DFT results

B2GP-PLYP-D3(BJ)//ωB97X-D3(BJ) gives the gas-phase dissociative electron attachment e⁻ + InMe(SiH3) → InMe + SiH3⁻ (remark: not checked against measurements) a thermochemical threshold energy at 0 K of -0.18 eV.
r2SCAN ΔSCF on r2SCAN+rVV10 geometries gives a C atom (in C3H7AlO; bonded to 3 H and C; one of 2 alike) of the adsorbed product of the step O-H* + O-AlMe(OiPr)* → (O)2Al(OiPr)* + CH4 (earlier: AlMe2(OiPr) monomer binds at O-H and loses Me as CH4) on hydroxylated α-Al₂O₃ (0001) facet with bridge-bonded OH at a surface concentration of 15.3/nm² (coverage 0.73 × 10¹⁴ cm⁻²) (remark: not checked against measurements; the product may have lower forms) a core-level C 1s binding-energy shift (relative to C bonded to 3 H and C in gaseous AlMe2(OiPr)) of -1.11 eV, an initial-state part of the C 1s shift (relative to C bonded to 3 H and C in gaseous AlMe2(OiPr)) of -0.52 eV and a final-state (screening) part of the C 1s shift (relative to C bonded to 3 H and C in gaseous AlMe2(OiPr)) of -0.59 eV.
CCSD(T)//ωB97X-D3(BJ) predicts that the gas-phase abstraction pathway from SnCl₂ + SiH₃ to SnCl + SiH₃Cl has a reaction enthalpy at 298 K of -55.4 kJ/mol.
rev-vdW-DF2 predicts that ω-tungsten diboride has a shortest B-B distance of 1.737 Å, a shortest B-W distance of 2.219 Å and a shortest W-W distance of 3.009 Å.
r2SCAN + transition-state theory gives H at an interstitial site in amorphous In-Ga oxide (In:Ga = 1:1 at. ratio) (180-atom model no. 3) (remark: a learned potential made the glass; the activation energy is too high, to judge by measurements) a log10 of the defect's diffusivity in cm²/s (charge +1, at 100 °C) of -20.0, a log10 of the defect's diffusivity in cm²/s (charge +1, at 200 °C) of -16.0, a log10 of the defect's diffusivity in cm²/s (charge +1, at 300 °C) of -13.4 and a log10 of the defect's diffusivity in cm²/s (charge +1, at 400 °C) of -11.5.
rev-vdW-DF2//r2SCAN+rVV10 gives the reaction N-H* + MoO2Cl2 → N-MoO2Cl* + HCl at a full inhibitor layer of acetylacetone (enol) (bound by Hacac + NH2* → C5H7O2* + NH3; 3.4 per nm²), less one molecule per cell, on amorphous Si3N4 with 4.3 NH2 and 4.3 NH per nm² (1.16 nm² cell) (remark: not checked against measurements; its edge-sharing tetrahedra may be unusually reactive; one patch of a glass that a learned potential made; the slab has a lower form) a transition-state energy (relative to the separated reactants) of 0.36 eV, an activation barrier (from the adsorbed state) of 1.19 eV, a reaction energy (from the separated reactants to the adsorbed products) of 0.20 eV and a reaction energy (from the separated reactants to the separated products) of 0.54 eV.
HSE06 gives B-site Y (Y_B) in zincblende boron phosphide [F4̄3m] (neutral, Y relaxed off-center) (remark: from a small supercell, whose images affect the defect strongly) an on-site force constant of Y (softest direction) of 9.8 eV/Å², an on-site force constant of Y (intermediate direction) of 26.0 eV/Å² and an on-site force constant of Y (stiffest direction) of 26.0 eV/Å².
harmonic transition-state theory on r2SCAN+rVV10//rev-vdW-DF2 predicts that the ligand dissociation step Ru[C(CH2)3](CO)₃(ad) → Ru(CO)₃(ad) + C(CH2)3(ad) at the (0001) face of Ru (tmm: trimethylenemethane) (remark: the same calculation in rev-vdW-DF2 missed its lab check on barriers; DFT didn't follow the whole path) has a log10 of the forward rate constant in s⁻¹ (200 °C) of 8.6, a log10 of the forward rate constant in s⁻¹ (300 °C) of 9.3, a log10 of the forward rate constant in s⁻¹ (400 °C) of 9.7, a log10 of the backward rate constant in s⁻¹ (300 °C, per site at unit coverages) of -0.6 and a log10 of the reaction probability per collision from the gas (300 °C) of 0.0.